DFT results

* NaLi3Ca4Tl4Sn4 (space group P-43m, No. 215): r2SCAN+D3(BJ)-ATM enthalpy of mixing ΔH_mix from the F-43m end members NaCaTlSn and LiCaTlSn 1.272 meV per atom